DFT results

Compound	Symmetry	Functional	Result
monoclinic Fe₂CoGaC	#12	r2SCAN	closest Co–C contact distance 1.89 angstrom; closest Fe–C contact distance 1.91 angstrom; closest Co–Ga contact distance 2.61 angstrom
monoclinic Ag₃NpS₄	#13	r2SCAN	closest Ag–S contact distance 2.61 angstrom; closest Np–S contact distance 2.64 angstrom
monoclinic K₂BeSi₄O₁₀	#14	r2SCAN	closest Si–O contact distance 1.57 angstrom; closest Be–O contact distance 1.60 angstrom; closest K–O contact distance 2.65 angstrom
orthorhombic CaRhAl	#62	r2SCAN	closest Rh–Al contact distance 2.53 angstrom; closest Ca–Rh contact distance 2.95 angstrom
rhombohedral Rb₄La₃AcSe₈	#166	r2SCAN+rVV10	closest La–Se contact distance 3.04 angstrom; closest Ac–Se contact distance 3.10 angstrom; closest Rb–Se contact distance 3.43 angstrom
trigonal ScHf₂Co₃	#164	r2SCAN	closest Hf–Co contact distance 2.70 angstrom; closest Sc–Co contact distance 2.71 angstrom
monoclinic sodium ditellurite	#15	r2SCAN	closest Te–O contact distance 1.83 angstrom; closest Na–O contact distance 2.25 angstrom
rhombohedral La₂CoPtO₆	#148	r2SCAN+U	closest Pt–O contact distance 2.02 angstrom; closest Co–O contact distance 2.06 angstrom; closest La–O contact distance 2.38 angstrom
ZrRuAu2	P4/mmm	r2SCAN	nearest-neighbour Au–Au distance 2.77 angstrom; closest Zr–Ru contact distance 2.77 angstrom
InSi23	Pm-3n	r2SCAN	nearest-neighbour Si–Si distance 2.35 angstrom; closest In–Si contact distance 3.25 angstrom
tetragonal MgTl₂Pb	#129	r2SCAN	closest Mg–Pb contact distance 3.14 angstrom; closest Mg–Tl contact distance 3.20 angstrom; nearest-neighbour Tl–Tl distance 3.47 angstrom
monoclinic tungsten dioxide	-	r2SCAN+U	closest W–O contact distance 1.99 angstrom
tetragonal CrRhSbO₆	#102	r2SCAN+U	closest Cr–O contact distance 1.96 angstrom; closest Rh–O contact distance 1.97 angstrom; closest Sb–O contact distance 1.98 angstrom
tetragonal RhPd₄Cu₅	#123	r2SCAN	closest Rh–Cu contact distance 2.55 angstrom; closest Pd–Cu contact distance 2.58 angstrom
LaAg4Zn8	I4/mmm	r2SCAN	nearest-neighbour Zn–Zn distance 2.57 angstrom; closest Ag–Zn contact distance 2.66 angstrom; closest La–Zn contact distance 3.27 angstrom
orthorhombic PtCuSb	#64	r2SCAN	closest Pt–Cu contact distance 2.62 angstrom; closest Pt–Sb contact distance 2.69 angstrom